Calculations on an O atom (neighbours Ga at 1.93 Å (which has 4 O), In at 2.10 Å (6 O), In at 2.17 Å (6 O), In at 2.34 Å (7 O)) in indium gallium oxide (amorphous, 2 In per 1 Ga) (defect-free, quenched sample 4, 1 eV broadening, energy scale calibrated to ZnO's measured peak) with r2SCAN with a full core hole (remark: not checked against measurements; a learned potential made the glass) yield an O K-edge absorption cross section at the 1st of 2 peaks of 1.27 Mb and an O K-edge XAS intensity at the top of peak 2 of 2 (as a cross section) of 1.13 Mb.
Calculations on an O atom (neighbours Ga at 1.85 Å (which has 4 O), Zn at 2.04 Å (5 O), In at 2.10 Å (5 O)) in a-In–Ga–Zn–O with cation ratio In:Ga:Zn = 2:3:1 (defect-free, quenched sample 2, rearranged to a lower form, 1 eV broadening, energy scale calibrated to ZnO's measured peak) with r2SCAN with a full core hole (remark: not checked against measurements; a learned potential made the glass) yield an O K-edge absorption cross section at the 1st of 3 peaks of 0.86 Mb, an O K-edge XAS intensity at the top of peak 2 of 3 (as a cross section) of 0.74 Mb and an oxygen K-edge X-ray absorption cross section at peak 3 of 3 of 0.41 Mb.
Calculations on an O atom (neighbours Ga at 1.81 Å (which has 4 O), Ga at 1.82 Å (4 O)) in indium gallium oxide (amorphous, 1 In per 5 Ga) (defect-free, quenched sample 8, 1 eV broadening, energy scale calibrated to ZnO's measured peak) with r2SCAN with a full core hole (remark: not checked against measurements; a learned potential made the glass) yield an O K-edge absorption cross section at the 1st of 4 peaks of 1.03 Mb, an O K-edge XAS intensity at the top of peak 2 of 4 (as a cross section) of 0.76 Mb, an oxygen K-edge X-ray absorption cross section at peak 3 of 4 of 0.54 Mb and a cross section at the 4th of 4 maxima in the O K-edge XANES of 0.51 Mb.
Calculations on an O atom (neighbours Ga at 1.86 Å (which has 4 O), Ga at 1.91 Å (5 O), In at 2.17 Å (5 O)) in a-In–Ga–Zn–O with cation ratio In:Ga:Zn = 1:4:1 (defect-free, quenched sample 3, 1 eV broadening, energy scale calibrated to ZnO's measured peak) with LAK with a full core hole on r2SCAN geometries (remark: not checked against measurements; a learned potential made the glass) yield an O K-edge absorption cross section at the 1st of 5 peaks of 0.89 Mb, an O K-edge XAS intensity at the top of peak 2 of 5 (as a cross section) of 0.72 Mb, an oxygen K-edge X-ray absorption cross section at peak 3 of 5 of 0.73 Mb, a cross section at the 4th of 5 maxima in the O K-edge XANES of 0.74 Mb and a cross section at the 5th of 5 maxima in the O K-edge XANES of 0.42 Mb.
With r2SCAN with half a core hole, we obtain for an O atom (of a hydroxyl; neighbours Ga at 1.88 Å (which has 4 O), In at 2.24 Å (6 O), Zn at 2.25 Å (5 O); H at 1.001 Å; 1.0 Å from the defect) at interstitial H (charge +1; as a hydroxyl; nearest metals Ga at 2.3 Å, Ga at 2.7 Å, Zn at 2.7 Å, In at 2.8 Å and Zn at 3.0 Å) in amorphous InGaZnO4 (cooled at 270 K/ps) (1 eV broadening, energy scale calibrated to ZnO's measured peak) (remark: not checked against measurements; a learned potential made the glass) an O K-edge absorption cross section at the 1st of 3 peaks of 0.89 Mb, an O K-edge XAS intensity at the top of peak 2 of 3 (as a cross section) of 1.36 Mb and an oxygen K-edge X-ray absorption cross section at peak 3 of 3 of 1.31 Mb.
Calculations on an O atom (neighbours Zn at 1.94 Å (which has 4 O), Zn at 2.03 Å (3 O), In at 2.11 Å (5 O), Zn at 2.22 Å (5 O); 3.25 Å from the defect) at an O vacancy (charge 0; the missing O was bonded to 3 In and 2 Zn; nearest metals Zn at 1.6 Å, In at 1.9 Å, In at 2.4 Å, Zn at 2.4 Å and In at 2.7 Å) in indium zinc oxide (amorphous, 1 In per 2 Zn) (1 eV broadening, energy scale calibrated to ZnO's measured peak) with LAK with a full core hole on r2SCAN geometries (remark: not checked against measurements; a learned potential made the glass; includes a lasting rearrangement of the glass) yield an O K-edge absorption cross section at the 1st of 2 peaks of 0.93 Mb and an O K-edge XAS intensity at the top of peak 2 of 2 (as a cross section) of 0.62 Mb.
Calculations on an O atom (of a hydroxyl; neighbours Zn at 1.93 Å (which has 4 O), Zn at 1.97 Å (4 O); H at 0.982 Å; 0.98 Å from the defect) at interstitial H (charge +1; as a hydroxyl; nearest metals Zn at 2.4 Å, Zn at 2.6 Å, Zn at 2.6 Å, Zn at 2.8 Å and Zn at 2.9 Å) in amorphous In-Zn oxide (In:Zn = 1:5) (1 eV broadening, energy scale calibrated to ZnO's measured peak) with r2SCAN with a full core hole (remark: not checked against measurements; a learned potential made the glass; includes a lasting rearrangement of the glass) yield a σ_abs at the only O K-edge peak of 1.24 Mb.
With r2SCAN with a full core hole, we obtain for an O atom (neighbours Ga at 1.81 Å (which has 4 O), Zn at 1.90 Å (4 O), Zn at 1.92 Å (4 O)) in gallium zinc oxide (amorphous, 1 Ga per 5 Zn) (defect-free, quenched sample 6, 1 eV broadening, energy scale calibrated to ZnO's measured peak) (remark: not checked against measurements; a learned potential made the glass) an O K-edge absorption cross section at the 1st of 3 peaks of 1.07 Mb, an O K-edge XAS intensity at the top of peak 2 of 3 (as a cross section) of 1.06 Mb and an oxygen K-edge X-ray absorption cross section at peak 3 of 3 of 0.43 Mb.